formula, symmetry, case, functional, remark, result
3R-LaCuO2, -, uniaxial [11-20] strain of +1%, DFT-LDA, -, strain-induced change in total energy 0.674 meV atom⁻¹; tension-positive uniaxial stress 1.255 GPa
Ga3Al2PAs4, R3m, uniaxial [11-20] strain of -2.4%, PET-OMat-S+D3(BJ) (machine-learned potential), -, strain-induced change in total energy 4.617 meV atom⁻¹; tension-positive uniaxial stress -2.784 GPa
MgV2S6, C2/m, -3% (001) biaxial strain, PET-OMAD-S (machine-learned potential), -, strain-induced change in total energy 6.538 meV atom⁻¹; avg. in-plane stress (+ = tension) -1.331 GPa
D019 Fe3Ga, -, -0.8% (10-10) biaxial strain, PET-OMat-S (machine-learned potential), -, strain-induced change in total energy 1.041 meV atom⁻¹; avg. in-plane stress (+ = tension) -1.769 GPa
Sn2GeSe3, P3m1, "+1.6% biaxial strain in (11-20), no Poisson relaxation", DFT-LDA, -, strain-induced change in total energy 4.262 meV atom⁻¹; avg. in-plane stress (+ = tension) 1.681 GPa
AgBiOSe, P4/nmm, "+3% biaxial strain in (110), no Poisson relaxation", r²SCAN, -, strain-induced change in total energy 17.97 meV atom⁻¹; avg. in-plane stress (+ = tension) 4.653 GPa
Ga2Al4N5P, P3m1, +0.75% (11-20) biaxial strain, PET-OMat-S (machine-learned potential), -, strain-induced change in total energy 1.355 meV atom⁻¹; avg. in-plane stress (+ = tension) 2.357 GPa
CaGe2O5, P-1, +1% biaxial strain in the (100) plane, r2SCAN+D3(BJ)-ATM, -, strain-induced change in total energy 2.158 meV atom⁻¹; avg. in-plane stress (+ = tension) 3.036 GPa
LiCaCoH6, F-43m, -2% (110) biaxial strain, DFT-LDA, -, strain-induced change in total energy 2.503 meV atom⁻¹; avg. in-plane stress (+ = tension) -2.332 GPa
MgZnPb2As4, I-4, "uniaxially strained by +2.4% along [100], zero transverse strain", PET-OMat-S (machine-learned potential), -, strain-induced change in total energy 2.979 meV atom⁻¹; tension-positive uniaxial stress 1.346 GPa
barium trisulfide, P-421m, +1% (001) biaxial strain, GGA-PBEsol, -, strain-induced change in total energy 1.157 meV atom⁻¹; avg. in-plane stress (+ = tension) 0.822 GPa
antifluorite lithium oxide, -, uniaxial [110] strain of +2.4%, r²SCAN, -, strain-induced change in total energy 1.320 meV atom⁻¹; tension-positive uniaxial stress 3.890 GPa
CdHg2ZnTeS3, Amm2, sheared by +6.75% between the [010] and [001] axes, r2SCAN+D3(BJ), -, strain-induced change in total energy 10.08 meV atom⁻¹; τ_shear 1.846 GPa
2H-ScCuO2, P63/mmc, "uniaxially strained by +2% along [0001], zero transverse strain", PET-OMat-S+D3(BJ) (machine-learned potential), -, strain-induced change in total energy 5.919 meV atom⁻¹; tension-positive uniaxial stress 7.350 GPa
CdHg5S4Te2, P3m1, +3% uniaxial strain along [11-20], r²SCAN, -, strain-induced change in total energy 2.906 meV atom⁻¹; tension-positive uniaxial stress 1.119 GPa
Rb4Li2BiSb, Amm2, "uniaxially strained by +3% along [001], zero transverse strain", PET-OMat-S (machine-learned potential), -, strain-induced change in total energy 2.053 meV atom⁻¹; tension-positive uniaxial stress 0.517 GPa
MgLi2SiTe4, I-42m, "uniaxially strained by +2% along [100], zero transverse strain", MACE-MPA-0 (machine-learned potential), -, strain-induced change in total energy 1.498 meV atom⁻¹; tension-positive uniaxial stress 0.779 GPa
TiTeSe2S2, P-1, "+3.6% biaxial strain in (100), no Poisson relaxation", DFT-LDA, -, strain-induced change in total energy 17.20 meV atom⁻¹; avg. in-plane stress (+ = tension) 3.136 GPa
wurtzite ZnTe, P63mc, "+2.4% biaxial strain in the (10-10) plane, other dimensions held", vdW-DF3-opt1, -, strain-induced change in total energy 9.391 meV atom⁻¹; avg. in-plane stress (+ = tension) 2.561 GPa
Na2PbI4, Cmmm, -2.4% biaxial strain in the (001) plane, DFT-LDA, -, strain-induced change in total energy 4.058 meV atom⁻¹; avg. in-plane stress (+ = tension) -0.801 GPa
In2Al5P3As4, R3m, "uniaxially strained by -4.5% along [0001], zero transverse strain", GFN1-xTB (tight binding), -, strain-induced change in total energy 17.22 meV atom⁻¹; tension-positive uniaxial stress -5.414 GPa
rutile tin dioxide, -, +2.4% (110) biaxial strain, rigid-ion Morse (force field), -, strain-induced change in total energy 20.63 meV atom⁻¹; avg. in-plane stress (+ = tension) 10.94 GPa
GaTaO4, Cmmm, "+3% uniaxial strain along [010], other dimensions held", MS2, -, strain-induced change in total energy 7.464 meV atom⁻¹; tension-positive uniaxial stress 6.505 GPa
C40 chromium disilicide, P6222, "-3% biaxial strain in (0001), no Poisson relaxation", PET-MAD-S 1.6 (machine-learned potential), -, strain-induced change in total energy 31.34 meV atom⁻¹; avg. in-plane stress (+ = tension) -15.69 GPa
CuAgB2S4, I-4, +1.2% (100) biaxial strain, PET-OMat-S+D3(BJ) (machine-learned potential), -, strain-induced change in total energy 1.910 meV atom⁻¹; avg. in-plane stress (+ = tension) 1.698 GPa
K2NiF4-type dicalcium silicate, -, "uniaxially strained by +2.4% along [110], zero transverse strain", r2SCAN+D4, -, strain-induced change in total energy 6.288 meV atom⁻¹; tension-positive uniaxial stress 7.744 GPa
AlN, F-43m, "+3% biaxial strain in the (001) plane, other dimensions held", r²SCAN, -, strain-induced change in total energy 25.25 meV atom⁻¹; avg. in-plane stress (+ = tension) 12.62 GPa
MgCd3S4, R3m, -3% (10-10) biaxial strain, PET-OMAD-S (machine-learned potential), -, strain-induced change in total energy 10.31 meV atom⁻¹; avg. in-plane stress (+ = tension) -2.305 GPa
MnFe2Si, Fm-3m, +0.8% biaxial strain in the (110) plane, PET-OMat-S (machine-learned potential), -, strain-induced change in total energy 2.070 meV atom⁻¹; avg. in-plane stress (+ = tension) 3.843 GPa
Cu2Al2SeSTe2, C2, "uniaxially strained by +3% along [010], zero transverse strain", optB88-vdW, -, strain-induced change in total energy 4.927 meV atom⁻¹; tension-positive uniaxial stress 2.157 GPa
Lu2InSn3O6, C2/m, -2% (010) biaxial strain, r²SCAN, doubtful, strain-induced change in total energy 9.758 meV atom⁻¹
ZrNi2Si2, I4/mmm, +1.2% biaxial strain in the (001) plane, SevenNet-l3i5 (machine-learned potential), -, strain-induced change in total energy 2.333 meV atom⁻¹; avg. in-plane stress (+ = tension) 2.204 GPa